Simulation summary

Q: What does HSE06 give for Al_La in Ruddlesden-Popper SrLa2Al2O7?
A: The E(+1/0) - E_VBM is 0.68 eV and the E_CBM - E(+1/0) is 3.69 eV.

Task: estimate the r2SCAN result for the (211) face of elemental silicon-III (Si termination above Si, Si and 2 Si).
Answer: E_vac − E_F 4.79 eV
As measured, Si (Fd-3m) has a work function of 4.6 eV.

Q: What does r2SCAN give for the (101) surface of SrIrIn5 in P4/mmm (ending in In over In and IrIn)?
A: The E_vac − E_F is 4.08 eV.

Q: What does HSE06 give for the (110) face of brownmillerite-type C2A (half a layer of Al termination above CaO, from the bulk band edges)?
A: The EA is -0.49 eV.

Task: estimate the DD-RSH-CAM result for H_i in La4SiO8 in Pnma.
Answer: E(+1/-1) - E_VBM 4.47 eV and E_CBM - E(+1/-1) 2.59 eV

Q: What does r2SCAN give for the (20-1) face of ordered AgAlTe0.5S1.5 in C2 (Ag termination above S, from the bulk band edges)?
A: The ionization energy is 5.86 eV.

Q: What does r²SCAN+rVV10 give for a self-trapped hole (STH) in dilanthanum trisulfide in Pnma?
A: The E_ST is 0.07 eV, the energy level above the valence band maximum is 0.45 eV, the lattice distortion energy is 0.38 eV and the activation energy for hopping is 0.03 eV.

Q: What does r2SCAN give for the (112) face of BaPtSn3 in I4mm (Pt termination above BaSn2)?
A: The E_vac − E_F is 3.74 eV.